Relaxed structures from a DFT study of Zr at the Σ11 (332)[1-10] symmetric tilt grain boundary in fcc Cu

They can include metastable forms and reference structures, such as a clean host or a free molecule. Learned potentials proposed many of the starting structures, and made any amorphous part.

A slab (Cu247Zr), relaxed in r2SCAN with the first 40 atoms held:
248
Lattice="10.1135 0 0 5.0567 11.8591 0 0 0 36.2" pbc="T T F"
Cu 3.795 3.041 16.538
Cu 6.323 3.041 16.538
Cu 8.852 3.041 16.538
Cu 11.379 3.041 16.538
Cu 2.531 0.816 16.65
Cu 5.059 0.816 16.65
Cu 7.587 0.816 16.65
Cu 10.115 0.816 16.65
Cu 6.323 10.397 17.02
Cu 8.852 10.397 17.02
Cu 11.379 10.397 17.02
Cu 13.908 10.397 17.02
Cu 3.795 6.149 17.54
Cu 6.323 6.149 17.54
Cu 8.852 6.149 17.54
Cu 11.379 6.149 17.54
Cu 5.059 8.313 17.496
Cu 7.587 8.313 17.496
Cu 10.115 8.313 17.496
Cu 12.644 8.313 17.496
Cu 1.266 0.22 18.663
Cu 3.795 0.22 18.663
Cu 6.323 0.22 18.663
Cu 8.852 0.22 18.663
Cu 2.531 2.384 18.707
Cu 5.059 2.384 18.707
Cu 7.587 2.384 18.707
Cu 10.115 2.384 18.707
Cu 3.795 4.467 19.183
Cu 6.323 4.467 19.183
Cu 8.852 4.467 19.183
Cu 11.379 4.467 19.183
Cu 5.059 6.745 19.553
Cu 7.587 6.745 19.553
Cu 10.115 6.745 19.553
Cu 12.644 6.745 19.553
Cu 6.323 8.971 19.665
Cu 8.852 8.971 19.665
Cu 11.379 8.971 19.665
Cu 13.908 8.971 19.665
Cu 6.32 11.563 6.495
Cu 8.848 11.563 6.495
Cu 11.377 11.563 6.495
Cu 13.905 11.563 6.495
Cu 5.056 9.448 6.797
Cu 7.584 9.448 6.797
Cu 10.113 9.448 6.796
Cu 12.641 9.448 6.796
Cu 3.792 7.311 7.147
Cu 6.32 7.311 7.147
Cu 8.849 7.311 7.147
Cu 11.377 7.311 7.147
Cu 2.527 5.165 7.499
Cu 5.056 5.165 7.499
Cu 7.584 5.165 7.499
Cu 10.113 5.165 7.499
Cu 11.378 3.02 7.85
Cu 3.792 3.021 7.85
Cu 6.321 3.02 7.85
Cu 8.849 3.02 7.85
Cu 2.528 0.906 8.238
Cu 5.056 0.906 8.238
Cu 7.585 0.906 8.238
Cu 10.113 0.906 8.238
Cu 6.322 10.574 8.7
Cu 8.85 10.574 8.7
Cu 11.378 10.574 8.7
Cu 13.906 10.574 8.701
Cu 5.058 8.391 9.038
Cu 7.586 8.391 9.039
Cu 10.114 8.391 9.038
Cu 12.643 8.39 9.038
Cu 3.793 6.219 9.393
Cu 6.322 6.219 9.393
Cu 8.85 6.219 9.393
Cu 11.378 6.219 9.393
Cu 2.53 4.052 9.755
Cu 5.058 4.052 9.755
Cu 7.587 4.052 9.755
Cu 10.115 4.052 9.755
Cu 1.267 1.911 10.167
Cu 3.795 1.911 10.167
Cu 6.323 1.911 10.167
Cu 8.852 1.911 10.167
Cu 5.06 11.649 10.591
Cu 7.589 11.649 10.591
Cu 10.117 11.649 10.591
Cu 12.645 11.649 10.591
Cu 6.324 9.474 10.936
Cu 8.853 9.474 10.936
Cu 11.381 9.474 10.935
Cu 13.91 9.474 10.936
Cu 5.06 7.298 11.287
Cu 7.588 7.298 11.287
Cu 10.117 7.298 11.287
Cu 12.645 7.298 11.287
Cu 3.796 5.125 11.655
Cu 6.324 5.125 11.654
Cu 8.853 5.125 11.655
Cu 11.381 5.125 11.655
Cu 2.53 2.976 12.063
Cu 5.059 2.976 12.063
Cu 7.587 2.976 12.063
Cu 10.116 2.976 12.063
Cu 1.265 0.861 12.523
Cu 3.793 0.861 12.523
Cu 6.322 0.861 12.524
Cu 8.85 0.861 12.523
Cu 5.056 10.546 12.851
Cu 7.585 10.547 12.851
Cu 10.113 10.546 12.851
Cu 12.642 10.546 12.851
Cu 3.792 8.378 13.188
Cu 6.32 8.379 13.188
Cu 8.848 8.378 13.188
Cu 11.377 8.378 13.187
Cu 5.056 6.207 13.545
Cu 7.584 6.207 13.545
Cu 10.113 6.207 13.545
Cu 12.641 6.207 13.545
Cu 3.793 4.029 13.945
Cu 6.322 4.03 13.946
Cu 8.85 4.029 13.945
Cu 11.378 4.03 13.946
Cu 2.529 1.956 14.467
Cu 5.057 1.956 14.468
Cu 7.586 1.956 14.468
Cu 10.115 1.956 14.467
Cu 6.323 11.605 14.767
Cu 8.851 11.606 14.766
Cu 11.379 11.605 14.767
Cu 13.907 11.606 14.767
Cu 5.058 9.428 15.11
Cu 7.587 9.428 15.109
Cu 10.115 9.427 15.109
Cu 12.643 9.427 15.11
Cu 3.795 7.3 15.439
Cu 6.323 7.301 15.439
Cu 8.851 7.3 15.439
Cu 11.38 7.3 15.44
Cu 2.531 5.068 15.776
Cu 5.059 5.069 15.775
Cu 7.587 5.069 15.775
Cu 10.115 5.069 15.776
Cu 5.058 11.001 20.43
Cu 7.589 11.001 20.429
Cu 10.115 10.998 20.428
Cu 12.644 10.998 20.427
Cu 1.268 1.368 20.769
Cu 3.795 1.369 20.767
Cu 6.324 1.369 20.763
Cu 8.854 1.369 20.767
Cu 2.53 3.495 21.095
Cu 5.058 3.495 21.093
Cu 7.588 3.495 21.093
Cu 10.116 3.495 21.096
Cu 3.794 5.676 21.436
Cu 6.323 5.675 21.43
Cu 8.853 5.676 21.436
Cu 11.38 5.674 21.436
Cu 5.058 7.887 21.732
Cu 7.588 7.887 21.732
Cu 10.117 7.888 21.733
Cu 12.642 7.888 21.734
Cu 6.323 9.962 22.252
Cu 8.851 9.962 22.26
Cu 11.379 9.963 22.259
Cu 13.907 9.961 22.258
Cu 2.529 0.276 22.668
Cu 5.058 0.276 22.662
Cu 7.584 0.277 22.661
Cu 10.113 0.277 22.667
Cu 1.263 2.445 23.024
Cu 3.79 2.444 23.02
Cu 6.32 2.446 23.015
Cu 8.85 2.445 23.02
Cu 5.056 4.616 23.345
Cu 7.586 4.616 23.344
Cu 2.529 4.614 23.355
Cu 10.114 4.614 23.354
Cu 3.791 6.793 23.676
Cu 6.321 6.79 23.669
Cu 8.852 6.794 23.676
Cu 11.378 6.791 23.674
Cu 5.06 8.908 24.132
Cu 7.584 8.908 24.131
Cu 10.117 8.91 24.138
Cu 12.642 8.911 24.139
Cu 6.324 11.059 24.555
Cu 8.853 11.057 24.557
Cu 11.38 11.057 24.56
Cu 13.907 11.057 24.558
Cu 2.528 1.369 24.932
Cu 5.059 1.367 24.922
Cu 7.588 1.367 24.921
Cu 10.119 1.368 24.932
Cu 3.794 3.539 25.268
Cu 6.324 3.547 25.256
Cu 8.854 3.54 25.268
Cu 11.381 3.539 25.276
Cu 2.532 5.715 25.607
Cu 5.059 5.717 25.598
Cu 7.588 5.717 25.598
Cu 10.116 5.715 25.607
Cu 3.794 7.844 26.024
Cu 6.322 7.835 26.023
Cu 8.852 7.843 26.024
Cu 11.38 7.838 26.023
Cu 5.061 9.973 26.439
Cu 7.585 9.972 26.439
Cu 10.114 9.981 26.459
Cu 12.643 9.98 26.458
Cu 3.791 0.29 26.818
Cu 6.321 0.295 26.827
Cu 8.851 0.291 26.818
Cu 1.264 0.296 26.86
Cu 2.521 2.45 27.212
Cu 5.064 2.475 27.162
Cu 7.58 2.476 27.162
Cu 10.123 2.45 27.212
Cu 6.322 4.649 27.494
Cu 11.379 4.633 27.505
Cu 3.801 4.655 27.496
Cu 8.841 4.655 27.495
Cu 5.059 6.831 27.94
Cu 7.583 6.831 27.94
Cu 10.12 6.816 27.942
Cu 12.636 6.816 27.942
Cu 6.321 8.93 28.357
Cu 8.869 8.907 28.354
Cu 11.378 8.932 28.354
Cu 13.887 8.908 28.354
Cu 5.006 11.022 28.7
Cu 7.636 11.021 28.7
Cu 10.124 11.078 28.725
Cu 12.632 11.078 28.724
Cu 3.867 1.38 29.07
Cu 6.321 1.389 29.073
Cu 8.776 1.382 29.069
Cu 5.062 3.545 29.418
Cu 7.579 3.545 29.418
Cu 2.573 3.61 29.429
Cu 10.068 3.61 29.429
Zr 1.264 1.312 29.495
Cu 3.813 5.705 29.717
Cu 6.32 5.659 29.699
Cu 8.829 5.705 29.717
Cu 11.378 5.672 29.718
